Relaxed structures from a DFT study of the gas-phase abstraction Cu(P(CH3)3)(acac) + NH2 → Cu(P(CH2)(CH3)2)(acac) + NH3; acac: acetylacetonate

They can include metastable forms and fragments. Learned potentials proposed many of the starting structures.

The reactants' complex (8 C, 1 Cu, 18 H, 1 N, 2 O and 1 P atoms, doublet), relaxed in ωB97X-D3(BJ):
31
pbc="F F F"
Cu -0.673 0.512 -0.461
C 3.04 0.11 1.657
H 3.676 0.81 2.215
H 3.617 -0.322 0.824
H 2.748 -0.721 2.318
C 1.791 0.763 1.105
O 1.023 -0.01 0.446
C 1.567 2.126 1.35
H 2.312 2.666 1.934
C 0.441 2.848 0.891
C 0.329 4.319 1.232
H 0.281 4.896 0.296
H -0.617 4.489 1.769
H 1.167 4.68 1.842
O -0.508 2.376 0.204
C 0.216 -2.261 -1.978
H 0.149 -3.334 -2.217
H 0.056 -1.666 -2.889
H 1.215 -2.029 -1.582
P -1.019 -1.759 -0.745
C -2.588 -2.328 -1.462
H -3.411 -2.137 -0.759
H -2.777 -1.759 -2.384
H -2.556 -3.403 -1.698
C -0.722 -2.893 0.646
H 0.25 -2.638 1.091
H -1.5 -2.75 1.41
H -0.719 -3.945 0.323
N -1.893 0.939 -1.844
H -2.096 1.935 -1.774
H -2.798 0.484 -1.76
